Simulation summary

formula, space group, case, theory, remark, result, lab value
chalcostibite CuSbS2, -, under 2 GPa pressure, HSE06, -, calculated E_gap 1.62 eV, CuSbS2 (Pnma) at ambient pressure: band gap 1.5 eV
GaAl3PAs3, Amm2, -1.5% biaxial strain in the (001) plane, GGA-PBEsol, without LO-TO splitting, highest phonon wavenumber at q = 0 (without LO–TO splitting) 412 cm-1, -